Relaxed structures from a DFT study of the reaction O-V(C5H5)* + H2O → O-V(OH)* + CpH (co-reactant's ligand exchange; following O-H* + VCp2 → O-V(C5H5)* + CpH; the grafted V is bonded to one O and one OH of the surface) on α-cristobalite SiO2(101) with 4.9 single silanols per nm²

They can include metastable forms and reference structures, such as a clean host or a free molecule. Learned potentials proposed many of the starting structures, and made any amorphous part.

A slab (C5H22O65Si32V, net moment 3 μB), relaxed in r2SCAN+rVV10 with the first 40 atoms held:
125
Lattice="12.8567 0 0 -2.0524 12.6918 0 0 0 25" pbc="T T F"
H 7.08 2.814 6
H 3.353 5.987 6
H -0.375 9.16 6
H 8.755 12.333 6
H 1.73 0.184 6.474
H 10.859 3.357 6.474
H 7.132 6.53 6.474
H 3.405 9.703 6.474
O 5.86 1.102 7.332
O 2.133 4.275 7.332
O 11.262 7.448 7.332
O 7.535 10.621 7.332
Si 6.589 2.542 7.355
Si 2.862 5.715 7.355
Si -0.866 8.888 7.355
Si 8.264 12.061 7.355
Si 2.254 0.294 7.843
O 9.266 0.518 7.774
Si 11.383 3.467 7.843
O 5.539 3.691 7.774
Si 7.656 6.64 7.843
O 1.812 6.864 7.774
Si 3.929 9.813 7.843
O 10.942 10.037 7.774
O 0 2.816 7.898
O 9.129 5.989 7.898
O 5.402 9.162 7.898
O 1.675 12.335 7.898
Si 5.232 0.017 8.345
O 2.383 1.84 8.29
Si 1.505 3.19 8.345
O 11.512 5.013 8.29
Si 10.634 6.363 8.345
O 7.785 8.186 8.29
Si 6.907 9.536 8.345
O 4.058 11.358 8.29
O 7.806 2.577 8.414
O 4.078 5.75 8.414
O 0.351 8.923 8.414
O 9.48 12.096 8.414
Si 9.107 1.72 8.849
O 10.407 2.677 8.864
Si 5.377 4.889 8.853
O 6.677 5.849 8.865
Si 1.652 8.069 8.855
O 2.958 9.017 8.863
Si 10.781 11.237 8.856
O -0.777 12.195 8.862
O 5.263 0.668 9.813
O 1.526 3.839 9.821
O 10.65 7.005 9.824
O 6.89 10.172 9.832
O 8.93 1.143 10.35
O 5.185 4.291 10.342
O 1.47 7.524 10.369
O 10.585 10.666 10.354
Si 4.555 0.398 11.234
O 0.053 2.186 11.23
O 9.142 5.385 11.239
O 1.758 11.659 11.188
Si 0.85 3.596 11.26
Si 9.963 6.782 11.261
O 5.468 8.536 11.318
Si 6.245 9.958 11.292
O 3.528 1.608 11.538
O -0.163 4.811 11.588
O 8.968 8.011 11.589
O 5.229 11.166 11.648
Si 9.409 1.393 11.876
Si 5.637 4.49 11.884
Si 1.904 7.734 11.914
Si 11.086 10.884 11.884
O -0.304 10.284 12.121
O 10.865 0.775 12.167
O 9.52 2.963 12.222
O 7.119 3.909 12.15
O 5.736 6.063 12.236
O 3.379 7.131 12.201
O -1.673 12.455 12.244
O 5.727 0.473 12.356
Si 12.42 1.143 12.378
O 2.007 3.599 12.391
Si 8.66 4.322 12.37
O 11.116 6.776 12.396
Si 4.941 7.451 12.404
O 2.013 9.281 12.363
O 7.429 10.004 12.394
Si 1.231 10.733 12.444
Si 3.313 2.695 12.721
Si -0.412 5.919 12.743
Si 8.746 9.131 12.739
Si 5.005 12.352 12.725
O 8.343 0.628 12.832
O 4.591 3.689 12.824
O 0.851 6.924 12.841
O 10.025 10.109 12.841
O -0.183 1.823 13.838
O 8.894 4.982 13.841
O 1.54 11.468 13.8
O 5.208 8.045 13.908
O 2.965 1.915 14.105
H 3.281 0.998 14.187
H 0.733 1.78 14.151
H 9.804 4.95 14.168
O -0.766 5.183 14.153
H 6.138 8.124 14.167
O 8.361 8.406 14.151
H 2.534 9.221 14.212
O 4.714 11.717 14.22
H -0.37 4.321 14.32
H 8.794 7.572 14.36
H 5.462 11.672 14.821
H 3.895 8.977 14.855
O 3.025 9.374 15.036
V 2.78 11.472 15.431
H 4.859 1.691 16.188
H 2.539 0.36 16.446
C 4.734 0.711 16.625
C 3.507 0.016 16.779
H 6.809 0.148 17.235
C 3.707 12.585 17.18
C 1.715 11.469 17.418
H 0.984 10.715 17.667
C 3.114 11.398 17.67
H 3.63 10.578 18.146

A slab (C5H20O64Si32V, net moment 3 μB), relaxed in r2SCAN+rVV10 with the first 40 atoms held:
122
Lattice="12.8567 0 0 -2.0524 12.6918 0 0 0 25" pbc="T T F"
H 7.08 2.814 6
H 3.353 5.987 6
H -0.375 9.16 6
H 8.755 12.333 6
H 1.73 0.184 6.474
H 10.859 3.357 6.474
H 7.132 6.53 6.474
H 3.405 9.703 6.474
O 5.86 1.102 7.332
O 2.133 4.275 7.332
O 11.262 7.448 7.332
O 7.535 10.621 7.332
Si 6.589 2.542 7.355
Si 2.862 5.715 7.355
Si -0.866 8.888 7.355
Si 8.264 12.061 7.355
Si 2.254 0.294 7.843
O 9.266 0.518 7.774
Si 11.383 3.467 7.843
O 5.539 3.691 7.774
Si 7.656 6.64 7.843
O 1.812 6.864 7.774
Si 3.929 9.813 7.843
O 10.942 10.037 7.774
O 0 2.816 7.898
O 9.129 5.989 7.898
O 5.402 9.162 7.898
O 1.675 12.335 7.898
Si 5.232 0.017 8.345
O 2.383 1.84 8.29
Si 1.505 3.19 8.345
O 11.512 5.013 8.29
Si 10.634 6.363 8.345
O 7.785 8.186 8.29
Si 6.907 9.536 8.345
O 4.058 11.358 8.29
O 7.806 2.577 8.414
O 4.078 5.75 8.414
O 0.351 8.923 8.414
O 9.48 12.096 8.414
Si 9.106 1.72 8.851
O 10.407 2.676 8.865
Si 5.376 4.89 8.854
O 6.678 5.848 8.864
Si 1.651 8.067 8.858
O 2.956 9.018 8.862
Si 10.781 11.238 8.854
O -0.777 12.196 8.862
O 5.272 0.68 9.808
O 1.521 3.826 9.829
O 10.647 7.004 9.825
O 6.903 10.171 9.831
O 5.184 4.299 10.346
O 8.921 1.147 10.353
O 1.467 7.515 10.366
O 10.585 10.665 10.351
O 1.709 11.7 11.148
Si 4.537 0.421 11.214
O 9.146 5.38 11.244
O 0.016 2.211 11.253
Si 0.842 3.607 11.271
Si 9.958 6.782 11.261
O 5.451 8.534 11.291
Si 6.238 9.947 11.28
O 3.526 1.643 11.511
O -0.144 4.844 11.596
O 8.957 8.009 11.584
O 5.224 11.165 11.618
Si 9.383 1.387 11.886
Si 5.627 4.511 11.89
Si 1.91 7.764 11.909
Si 11.07 10.893 11.884
O -0.32 10.295 12.139
O 10.84 0.771 12.18
O 9.492 2.955 12.243
O 7.106 3.926 12.162
O 5.726 6.081 12.243
O 3.37 7.135 12.196
O -1.69 12.467 12.235
O 2.035 9.326 12.277
O 5.698 0.468 12.352
Si 12.394 1.149 12.387
O 1.99 3.589 12.413
Si 8.649 4.327 12.379
O 11.109 6.79 12.397
Si 4.928 7.473 12.411
O 7.407 9.991 12.401
Si 1.226 10.738 12.391
Si 3.312 2.701 12.721
Si -0.404 5.957 12.746
Si 8.735 9.126 12.738
Si 4.975 12.337 12.699
O 8.31 0.612 12.83
O 4.576 3.71 12.828
O 0.84 6.983 12.847
O 10.004 10.12 12.835
O 1.561 11.503 13.743
O 8.892 4.998 13.845
O -0.212 1.809 13.857
O 5.195 8.093 13.891
H 3.252 0.932 14.083
O 3.01 1.874 14.089
H 0.7 1.758 14.177
H 9.802 4.963 14.169
O -0.747 5.225 14.161
H 6.12 8.111 14.173
O 8.382 8.397 14.154
O 4.634 11.661 14.178
H -0.338 4.371 14.335
H 8.775 7.533 14.321
H 5.362 11.201 14.61
V 2.792 10.902 15.167
H 2.957 7.997 15.573
C 2.826 8.899 16.151
H 0.612 9.195 16.154
C 1.591 9.531 16.46
H 4.926 9.436 16.673
C 3.873 9.671 16.724
C 1.879 10.709 17.196
C 3.291 10.794 17.364
H 1.156 11.422 17.561
H 3.819 11.575 17.89

A slab (C5H20O64Si32V, net moment 3 μB), relaxed in r2SCAN+rVV10 with the first 40 atoms held:
122
Lattice="12.8567 0 0 -2.0524 12.6918 0 0 0 25" pbc="T T F"
H 7.08 2.814 6
H 3.353 5.987 6
H -0.375 9.16 6
H 8.755 12.333 6
H 1.73 0.184 6.474
H 10.859 3.357 6.474
H 7.132 6.53 6.474
H 3.405 9.703 6.474
O 5.86 1.102 7.332
O 2.133 4.275 7.332
O 11.262 7.448 7.332
O 7.535 10.621 7.332
Si 6.589 2.542 7.355
Si 2.862 5.715 7.355
Si -0.866 8.888 7.355
Si 8.264 12.061 7.355
Si 2.254 0.294 7.843
O 9.266 0.518 7.774
Si 11.383 3.467 7.843
O 5.539 3.691 7.774
Si 7.656 6.64 7.843
O 1.812 6.864 7.774
Si 3.929 9.813 7.843
O 10.942 10.037 7.774
O 0 2.816 7.898
O 9.129 5.989 7.898
O 5.402 9.162 7.898
O 1.675 12.335 7.898
Si 5.232 0.017 8.345
O 2.383 1.84 8.29
Si 1.505 3.19 8.345
O 11.512 5.013 8.29
Si 10.634 6.363 8.345
O 7.785 8.186 8.29
Si 6.907 9.536 8.345
O 4.058 11.358 8.29
O 7.806 2.577 8.414
O 4.078 5.75 8.414
O 0.351 8.923 8.414
O 9.48 12.096 8.414
Si 9.105 1.72 8.851
O 10.407 2.676 8.864
Si 5.376 4.889 8.854
O 6.678 5.848 8.864
Si 1.652 8.067 8.858
O 2.956 9.019 8.862
Si 10.78 11.238 8.854
O -0.778 12.196 8.862
O 5.274 0.682 9.806
O 1.52 3.825 9.829
O 10.646 7.003 9.825
O 6.903 10.173 9.831
O 5.183 4.297 10.345
O 10.583 10.663 10.35
O 8.921 1.147 10.354
O 1.471 7.517 10.368
O 1.708 11.701 11.141
Si 4.537 0.422 11.212
O 9.148 5.378 11.245
O 0.013 2.214 11.256
Si 0.841 3.607 11.273
Si 9.958 6.782 11.261
O 5.453 8.533 11.287
Si 6.238 9.947 11.279
O 3.526 1.643 11.508
O -0.141 4.848 11.598
O 8.957 8.008 11.584
O 5.222 11.162 11.619
Si 9.382 1.385 11.888
Si 5.626 4.509 11.889
Si 1.912 7.77 11.911
Si 11.068 10.892 11.882
O -0.321 10.295 12.134
O 10.839 0.77 12.182
O 9.49 2.953 12.245
O 7.106 3.925 12.161
O 5.724 6.079 12.241
O 3.372 7.142 12.205
O -1.691 12.467 12.231
O 2.035 9.331 12.278
O 5.697 0.467 12.35
Si 12.392 1.148 12.388
O 1.99 3.588 12.414
Si 8.649 4.325 12.38
O 11.109 6.792 12.398
Si 4.932 7.474 12.41
O 7.407 9.992 12.399
Si 1.223 10.743 12.385
Si 3.312 2.699 12.72
Si -0.402 5.962 12.747
Si 8.734 9.126 12.737
Si 4.972 12.335 12.699
O 8.308 0.609 12.831
O 4.576 3.708 12.827
O 0.841 6.989 12.848
O 10.005 10.119 12.834
O 1.556 11.514 13.735
O 8.889 4.997 13.846
O -0.212 1.802 13.86
O 5.212 8.095 13.888
H 3.251 0.924 14.076
O 3.012 1.868 14.087
H 0.701 1.751 14.178
H 9.799 4.961 14.172
O -0.746 5.233 14.164
H 6.139 8.111 14.163
O 8.379 8.398 14.153
O 4.627 11.656 14.177
H -0.324 4.388 14.348
H 8.776 7.537 14.325
H 5.352 11.185 14.604
V 2.783 10.873 15.149
H 2.991 7.96 15.475
H 0.612 9.099 16.032
C 2.83 8.843 16.075
C 1.577 9.444 16.372
H 4.907 9.401 16.663
C 3.849 9.616 16.693
C 1.826 10.604 17.148
C 3.232 10.71 17.351
H 1.081 11.294 17.516
H 3.733 11.484 17.912

A slab (C5H20O64Si32V, net moment 3 μB), relaxed in r2SCAN+rVV10 with the first 40 atoms held:
122
Lattice="12.8567 0 0 -2.0524 12.6918 0 0 0 25" pbc="T T F"
H 7.08 2.814 6
H 3.353 5.987 6
H -0.375 9.16 6
H 8.755 12.333 6
H 1.73 0.184 6.474
H 10.859 3.357 6.474
H 7.132 6.53 6.474
H 3.405 9.703 6.474
O 5.86 1.102 7.332
O 2.133 4.275 7.332
O 11.262 7.448 7.332
O 7.535 10.621 7.332
Si 6.589 2.542 7.355
Si 2.862 5.715 7.355
Si -0.866 8.888 7.355
Si 8.264 12.061 7.355
Si 2.254 0.294 7.843
O 9.266 0.518 7.774
Si 11.383 3.467 7.843
O 5.539 3.691 7.774
Si 7.656 6.64 7.843
O 1.812 6.864 7.774
Si 3.929 9.813 7.843
O 10.942 10.037 7.774
O 0 2.816 7.898
O 9.129 5.989 7.898
O 5.402 9.162 7.898
O 1.675 12.335 7.898
Si 5.232 0.017 8.345
O 2.383 1.84 8.29
Si 1.505 3.19 8.345
O 11.512 5.013 8.29
Si 10.634 6.363 8.345
O 7.785 8.186 8.29
Si 6.907 9.536 8.345
O 4.058 11.358 8.29
O 7.806 2.577 8.414
O 4.078 5.75 8.414
O 0.351 8.923 8.414
O 9.48 12.096 8.414
Si 9.105 1.718 8.855
O 10.407 2.674 8.866
Si 5.378 4.894 8.855
O 6.681 5.848 8.864
Si 1.649 8.065 8.854
O 2.954 9.018 8.862
Si 10.781 11.237 8.857
O -0.778 12.198 8.862
O 5.229 0.663 9.825
O 1.515 3.838 9.82
O 10.644 7.001 9.826
O 6.948 10.186 9.817
O 1.453 7.478 10.345
O 8.915 1.146 10.359
O 5.193 4.349 10.367
O 10.601 10.66 10.354
O 0.041 2.193 11.244
O 5.456 8.524 11.2
Si 6.252 9.934 11.239
Si 4.54 0.431 11.266
Si 0.825 3.611 11.254
O 9.181 5.354 11.257
Si 9.966 6.773 11.266
O 1.695 11.722 11.255
O 5.223 11.145 11.541
O 3.563 1.668 11.618
O -0.191 4.823 11.576
O 8.948 7.985 11.591
Si 9.376 1.357 11.899
Si 5.643 4.571 11.909
Si 1.91 7.727 11.881
Si 11.075 10.877 11.893
O 3.385 7.114 12.137
O 10.848 0.768 12.172
O 7.109 3.961 12.184
O 2.036 9.287 12.228
O -0.323 10.27 12.169
O -1.688 12.452 12.244
O 9.461 2.921 12.28
O 5.76 6.137 12.297
O 5.734 0.457 12.377
Si 12.403 1.14 12.382
O 1.984 3.649 12.382
Si 8.663 4.319 12.401
O 11.121 6.803 12.398
Si 4.923 7.515 12.361
O 7.389 9.964 12.388
Si 1.23 10.685 12.444
Si -0.409 5.938 12.735
Si 8.723 9.111 12.738
Si 4.99 12.262 12.678
O 8.321 0.542 12.834
Si 3.307 2.798 12.751
O 4.58 3.793 12.848
O 0.862 6.931 12.829
O 9.989 10.109 12.826
O -0.203 1.818 13.844
O 5.15 8.276 13.795
O 8.917 4.996 13.862
O 1.56 11.325 13.851
O -0.758 5.201 14.147
H 4.875 10.506 14.085
O 4.629 11.446 14.077
H 0.714 1.792 14.154
O 2.921 2.122 14.181
H 9.833 4.972 14.174
H 6.049 8.21 14.151
O 8.363 8.391 14.155
H -0.361 4.339 14.311
H 8.757 7.53 14.331
H 3.431 1.363 14.496
V 2.788 11.857 15.242
H 5.029 1.985 16.231
C 4.927 0.971 16.592
H 2.704 0.676 16.664
C 3.697 0.283 16.826
H 7.041 0.337 16.89
C 5.988 0.111 16.965
C 1.96 11.686 17.316
C 3.377 11.577 17.401
H 1.248 10.913 17.565
H 3.926 10.713 17.745

A slab (H16O65Si32V, net moment 3 μB), relaxed in r2SCAN+rVV10 with the first 40 atoms held:
114
Lattice="12.8567 0 0 -2.0524 12.6918 0 0 0 25" pbc="T T F"
H 7.08 2.814 6
H 3.353 5.987 6
H -0.375 9.16 6
H 8.755 12.333 6
H 1.73 0.184 6.474
H 10.859 3.357 6.474
H 7.132 6.53 6.474
H 3.405 9.703 6.474
O 5.86 1.102 7.332
O 2.133 4.275 7.332
O 11.262 7.448 7.332
O 7.535 10.621 7.332
Si 6.589 2.542 7.355
Si 2.862 5.715 7.355
Si -0.866 8.888 7.355
Si 8.264 12.061 7.355
Si 2.254 0.294 7.843
O 9.266 0.518 7.774
Si 11.383 3.467 7.843
O 5.539 3.691 7.774
Si 7.656 6.64 7.843
O 1.812 6.864 7.774
Si 3.929 9.813 7.843
O 10.942 10.037 7.774
O 0 2.816 7.898
O 9.129 5.989 7.898
O 5.402 9.162 7.898
O 1.675 12.335 7.898
Si 5.232 0.017 8.345
O 2.383 1.84 8.29
Si 1.505 3.19 8.345
O 11.512 5.013 8.29
Si 10.634 6.363 8.345
O 7.785 8.186 8.29
Si 6.907 9.536 8.345
O 4.058 11.358 8.29
O 7.806 2.577 8.414
O 4.078 5.75 8.414
O 0.351 8.923 8.414
O 9.48 12.096 8.414
Si 9.103 1.72 8.847
Si 5.38 4.895 8.85
O 10.408 2.671 8.866
O 6.681 5.85 8.863
Si 1.649 8.065 8.857
O 2.955 9.016 8.861
Si 10.78 11.236 8.859
O -0.779 12.198 8.862
O 5.267 0.671 9.82
O 10.659 7 9.825
O 6.907 10.187 9.825
O 1.528 3.782 9.85
O 8.878 1.143 10.34
O 1.452 7.479 10.347
O 5.203 4.33 10.352
O 10.591 10.667 10.358
O 1.701 11.646 11.112
Si 4.513 0.363 11.207
O 9.223 5.314 11.233
O 5.493 8.481 11.225
O 0.018 2.157 11.278
Si 0.856 3.544 11.296
Si 9.996 6.74 11.266
Si 6.268 9.898 11.273
O 3.541 1.598 11.581
O -0.126 4.781 11.625
O 8.966 7.933 11.607
O 5.22 11.072 11.673
Si 9.368 1.34 11.867
Si 5.678 4.54 11.885
Si 1.928 7.719 11.882
Si 11.087 10.842 11.896
O 10.82 0.683 12.084
O 7.145 3.923 12.14
O 3.399 7.083 12.111
O -0.303 10.243 12.125
O 2.058 9.275 12.239
O 9.51 2.895 12.267
O 5.781 6.096 12.294
O -1.7 12.411 12.298
O 5.667 0.36 12.382
Si 12.358 1.081 12.38
O 2.002 3.512 12.447
Si 8.697 4.287 12.378
O 11.155 6.759 12.393
Si 4.936 7.47 12.374
O 7.437 9.934 12.384
Si 1.248 10.684 12.391
Si 3.376 2.715 12.743
Si 4.996 12.251 12.737
O 8.284 0.579 12.811
O 4.614 3.746 12.808
Si -0.37 5.916 12.758
O 0.889 6.921 12.839
Si 8.752 9.063 12.751
O 10.028 10.047 12.834
O 1.587 11.441 13.722
O 12.525 1.772 13.849
O 8.931 4.971 13.838
O 5.126 8.191 13.824
O 3.285 1.887 14.15
H 9.838 4.939 14.172
O -0.724 5.199 14.179
H 6.025 8.189 14.179
O 8.387 8.354 14.17
O 4.62 11.684 14.242
H 8.753 7.48 14.34
H 4.542 10.724 14.341
H 0.287 1.347 14.449
H -0.315 4.346 14.357
V 4.748 0.234 14.47
H 3.659 2.196 15.015
O 4.747 1.314 16.039
H 5.228 1.282 16.865

A slab (H16O65Si32V, net moment 3 μB), relaxed in r2SCAN+rVV10 with the first 40 atoms held:
114
Lattice="12.8567 0 0 -2.0524 12.6918 0 0 0 25" pbc="T T F"
H 7.08 2.814 6
H 3.353 5.987 6
H -0.375 9.16 6
H 8.755 12.333 6
H 1.73 0.184 6.474
H 10.859 3.357 6.474
H 7.132 6.53 6.474
H 3.405 9.703 6.474
O 5.86 1.102 7.332
O 2.133 4.275 7.332
O 11.262 7.448 7.332
O 7.535 10.621 7.332
Si 6.589 2.542 7.355
Si 2.862 5.715 7.355
Si -0.866 8.888 7.355
Si 8.264 12.061 7.355
Si 2.254 0.294 7.843
O 9.266 0.518 7.774
Si 11.383 3.467 7.843
O 5.539 3.691 7.774
Si 7.656 6.64 7.843
O 1.812 6.864 7.774
Si 3.929 9.813 7.843
O 10.942 10.037 7.774
O 0 2.816 7.898
O 9.129 5.989 7.898
O 5.402 9.162 7.898
O 1.675 12.335 7.898
Si 5.232 0.017 8.345
O 2.383 1.84 8.29
Si 1.505 3.19 8.345
O 11.512 5.013 8.29
Si 10.634 6.363 8.345
O 7.785 8.186 8.29
Si 6.907 9.536 8.345
O 4.058 11.358 8.29
O 7.806 2.577 8.414
O 4.078 5.75 8.414
O 0.351 8.923 8.414
O 9.48 12.096 8.414
Si 9.103 1.72 8.846
O 10.409 2.671 8.867
Si 5.379 4.894 8.853
O 6.682 5.847 8.864
Si 1.65 8.068 8.86
O 2.958 9.015 8.86
Si 10.779 11.235 8.855
O -0.781 12.199 8.863
O 5.288 0.676 9.813
O 10.659 6.999 9.825
O 6.908 10.181 9.826
O 1.516 3.776 9.855
O 8.886 1.137 10.337
O 10.57 10.651 10.344
O 5.194 4.328 10.357
O 1.458 7.522 10.367
O 1.72 11.634 11.069
Si 4.529 0.353 11.194
O 9.239 5.303 11.233
O 5.521 8.46 11.239
O 0.016 2.177 11.331
Si 0.861 3.56 11.312
Si 9.996 6.736 11.266
Si 6.272 9.891 11.275
O 3.54 1.588 11.533
O 8.958 7.923 11.609
O -0.095 4.809 11.654
O 5.218 11.061 11.665
Si 9.359 1.326 11.87
Si 5.676 4.514 11.892
Si 1.934 7.771 11.902
Si 11.08 10.83 11.875
O 10.809 0.659 12.104
O 7.154 3.92 12.125
O 3.398 7.122 12.129
O -0.304 10.239 12.079
O 9.512 2.88 12.27
O 5.747 6.065 12.324
O 2.062 9.322 12.293
O -1.711 12.401 12.264
O 5.671 0.36 12.373
Si 12.346 1.066 12.381
Si 8.704 4.277 12.375
O 11.152 6.767 12.394
Si 4.944 7.465 12.393
O 7.446 9.941 12.383
Si 1.228 10.728 12.375
O 2.019 3.501 12.453
Si 3.383 2.679 12.715
Si 8.752 9.059 12.75
Si 4.985 12.235 12.738
O 8.28 0.562 12.808
O 4.642 3.672 12.816
Si -0.359 5.957 12.771
O 10.036 10.036 12.829
O 0.89 6.969 12.851
O 1.477 11.581 13.667
O 8.932 4.96 13.836
O 5.15 8.188 13.838
O -0.277 1.737 13.858
O 3.277 1.867 14.155
H 9.836 4.929 14.178
O -0.718 5.268 14.205
H 6.048 8.177 14.195
O 8.386 8.358 14.172
O 4.619 11.655 14.229
H 2.402 1.487 14.32
H 8.769 7.496 14.362
H 4.609 10.699 14.37
V 4.764 0.23 14.543
H -0.16 4.548 14.509
H 12.222 1.258 14.61
O 5.045 0.614 16.334
H 4.578 1.297 16.82

A slab (H16O65Si32V, net moment 3 μB), relaxed in r2SCAN+rVV10 with the first 40 atoms held:
114
Lattice="12.8567 0 0 -2.0524 12.6918 0 0 0 25" pbc="T T F"
H 7.08 2.814 6
H 3.353 5.987 6
H -0.375 9.16 6
H 8.755 12.333 6
H 1.73 0.184 6.474
H 10.859 3.357 6.474
H 7.132 6.53 6.474
H 3.405 9.703 6.474
O 5.86 1.102 7.332
O 2.133 4.275 7.332
O 11.262 7.448 7.332
O 7.535 10.621 7.332
Si 6.589 2.542 7.355
Si 2.862 5.715 7.355
Si -0.866 8.888 7.355
Si 8.264 12.061 7.355
Si 2.254 0.294 7.843
O 9.266 0.518 7.774
Si 11.383 3.467 7.843
O 5.539 3.691 7.774
Si 7.656 6.64 7.843
O 1.812 6.864 7.774
Si 3.929 9.813 7.843
O 10.942 10.037 7.774
O 0 2.816 7.898
O 9.129 5.989 7.898
O 5.402 9.162 7.898
O 1.675 12.335 7.898
Si 5.232 0.017 8.345
O 2.383 1.84 8.29
Si 1.505 3.19 8.345
O 11.512 5.013 8.29
Si 10.634 6.363 8.345
O 7.785 8.186 8.29
Si 6.907 9.536 8.345
O 4.058 11.358 8.29
O 7.806 2.577 8.414
O 4.078 5.75 8.414
O 0.351 8.923 8.414
O 9.48 12.096 8.414
Si 9.103 1.719 8.847
O 10.409 2.67 8.867
Si 5.38 4.895 8.851
O 6.682 5.849 8.864
Si 1.65 8.067 8.858
O 2.957 9.016 8.861
Si 10.779 11.235 8.855
O -0.781 12.199 8.862
O 5.286 0.676 9.814
O 10.659 7.001 9.824
O 6.907 10.185 9.825
O 1.515 3.772 9.858
O 8.883 1.138 10.34
O 10.577 10.652 10.346
O 5.199 4.33 10.353
O 1.456 7.505 10.358
O 1.714 11.645 11.074
Si 4.525 0.363 11.196
O 9.243 5.301 11.233
O 5.514 8.468 11.233
O 0.013 2.176 11.335
Si 0.859 3.558 11.315
Si 9.996 6.736 11.265
Si 6.27 9.896 11.274
O 3.544 1.6 11.54
O 8.955 7.921 11.608
O -0.1 4.808 11.652
O 5.217 11.066 11.667
Si 9.358 1.325 11.872
Si 5.679 4.522 11.888
Si 1.936 7.757 11.89
Si 11.084 10.83 11.879
O 10.807 0.656 12.103
O 7.156 3.922 12.126
O 3.4 7.109 12.119
O -0.3 10.241 12.088
O 9.512 2.879 12.273
O 5.76 6.074 12.314
O 2.069 9.311 12.26
O -1.714 12.4 12.273
O 5.669 0.367 12.375
Si 12.345 1.066 12.387
Si 8.706 4.277 12.376
O 11.153 6.77 12.393
Si 4.943 7.466 12.384
O 7.444 9.94 12.381
Si 1.239 10.716 12.369
O 2.011 3.504 12.462
Si 3.382 2.69 12.723
Si 8.751 9.058 12.748
Si 4.981 12.241 12.738
O 8.279 0.563 12.815
O 4.637 3.691 12.806
Si -0.36 5.956 12.769
O 0.893 6.965 12.848
O 10.036 10.032 12.828
O 1.524 11.533 13.676
O 8.936 4.961 13.836
O 5.14 8.194 13.83
O 12.564 1.742 13.863
O 3.316 1.889 14.16
H 9.842 4.934 14.174
O -0.721 5.271 14.204
H 6.037 8.181 14.19
O 8.383 8.358 14.17
O 4.61 11.639 14.229
H 4.567 10.676 14.316
H 8.762 7.493 14.357
H 2.444 1.667 14.507
H -0.165 4.551 14.511
V 4.761 0.201 14.554
H 12.243 1.242 14.617
O 4.687 0.652 16.357
H 5.152 0.172 17.045

A slab (H16O65Si32V, net moment 3 μB), relaxed in r2SCAN+rVV10 with the first 40 atoms held:
114
Lattice="12.8567 0 0 -2.0524 12.6918 0 0 0 25" pbc="T T F"
H 7.08 2.814 6
H 3.353 5.987 6
H -0.375 9.16 6
H 8.755 12.333 6
H 1.73 0.184 6.474
H 10.859 3.357 6.474
H 7.132 6.53 6.474
H 3.405 9.703 6.474
O 5.86 1.102 7.332
O 2.133 4.275 7.332
O 11.262 7.448 7.332
O 7.535 10.621 7.332
Si 6.589 2.542 7.355
Si 2.862 5.715 7.355
Si -0.866 8.888 7.355
Si 8.264 12.061 7.355
Si 2.254 0.294 7.843
O 9.266 0.518 7.774
Si 11.383 3.467 7.843
O 5.539 3.691 7.774
Si 7.656 6.64 7.843
O 1.812 6.864 7.774
Si 3.929 9.813 7.843
O 10.942 10.037 7.774
O 0 2.816 7.898
O 9.129 5.989 7.898
O 5.402 9.162 7.898
O 1.675 12.335 7.898
Si 5.232 0.017 8.345
O 2.383 1.84 8.29
Si 1.505 3.19 8.345
O 11.512 5.013 8.29
Si 10.634 6.363 8.345
O 7.785 8.186 8.29
Si 6.907 9.536 8.345
O 4.058 11.358 8.29
O 7.806 2.577 8.414
O 4.078 5.75 8.414
O 0.351 8.923 8.414
O 9.48 12.096 8.414
Si 9.108 1.722 8.845
O 10.408 2.677 8.864
Si 5.375 4.89 8.854
O 6.679 5.844 8.864
Si 1.651 8.065 8.856
O 2.953 9.022 8.863
Si 10.778 11.238 8.851
O -0.774 12.192 8.863
O 5.28 0.643 9.834
O 1.539 3.843 9.817
O 10.629 7.003 9.828
O 6.921 10.161 9.832
O 8.933 1.137 10.342
O 5.165 4.293 10.34
O 10.562 10.68 10.349
O 1.467 7.499 10.359
O 0.09 2.181 11.221
O 1.748 11.67 11.223
Si 4.583 0.387 11.259
Si 0.871 3.6 11.259
O 9.166 5.395 11.295
Si 9.978 6.796 11.29
O 5.477 8.513 11.299
Si 6.277 9.913 11.285
O 3.577 1.602 11.587
O -0.145 4.802 11.601
O 8.991 8.026 11.639
O 5.264 11.144 11.611
Si 9.438 1.395 11.857
Si 5.658 4.498 11.872
Si 1.942 7.703 11.897
Si 11.072 10.888 11.872
O 10.894 0.764 12.127
O 7.127 3.863 12.077
O 3.41 7.087 12.146
O -0.326 10.235 12.061
O 9.541 2.959 12.209
O 5.78 6.061 12.231
O -1.628 12.457 12.241
O 2.049 9.268 12.288
O 5.736 0.389 12.418
Si 12.444 1.139 12.361
O 2.034 3.599 12.385
Si 8.65 4.303 12.38
O 11.162 6.786 12.391
Si 4.964 7.442 12.423
O 7.433 9.982 12.409
Si 1.2 10.649 12.374
Si 3.345 2.721 12.738
Si 5.072 12.317 12.69
O 8.373 0.62 12.811
O 4.618 3.709 12.836
Si -0.381 5.921 12.754
O 0.888 6.921 12.844
Si 8.77 9.143 12.801
O 10.029 10.154 12.857
O -0.196 1.828 13.824
O 1.434 11.344 13.81
O 8.754 4.887 13.884
O 5.318 8.007 13.886
O 3.005 1.955 14.14
H 3.203 1.009 14.162
H 0.71 1.812 14.162
O -0.695 5.193 14.173
H 9.619 5.154 14.213
O 4.833 11.626 14.195
H -0.444 4.268 14.264
O 8.587 8.494 14.268
H 7.741 8.06 14.43
H 4.699 8.529 14.473
H 5.529 11.039 14.524
V 2.946 11.009 14.874
O 3.834 9.445 15.472
H 3.419 8.849 16.101
